compound	symmetry	case	experiment	method	computed electronic band gap [eV]
zinc-blende ScN	-	-	ScN (Fm-3m): band gap 0.9 eV	GW (G₀W₀@PBE)	3.33
AgCl(10-10) slab	No. 186	t_film = 14.6 Å	bulk AgCl (phase not stated): band gap 3.2 eV (50 K)	HSE06@PBE	2.77
PtPdSi2	Pmn21	(100) surface, 7.1 Å film	-	DFT (r2SCAN)	0.00
TiSnSiO6	P1	-	-	TPSS	3.67
AuHf2	-	film with its surfaces parallel to the (001) planes, thickness ~12 Å, Mn replacing the outermost Hf atoms	-	DFT-PBE	0.00
Al2ZnO4 spinel	Fd-3m	-	-	DFT (LDA)	4.37
scheelite-type HfGeO4	-	-	-	PBE0@PBE	6.74
wurtzite BN(11-20) slab	-	t_film = 7.7 Å	bulk BN (hexagonal, P63/mmc): band gap 5.9 eV (direct)	HSE06@PBE	5.45